DFT results

Ta incorporated on the Si sublattice (Ta_Si) in 4H-SiC [P6_3mc] (4H polytype, quasicubic silicon site, +1 charge state) was studied in HSE06 (remark: from a small supercell, whose images affect the defect strongly), where its Ta–C interatomic distance (3 closest C neighbours) equals 2.01 angstrom, its Ta–C bond-stretching stiffness for each of the 3 C atoms closest to Ta equals 18.2 eV/Å², its 4th shortest Ta–C interatomic distance equals 2.03 angstrom and its Ta–C stretching force constant for the 4th nearest C atom equals 16.3 eV/Å².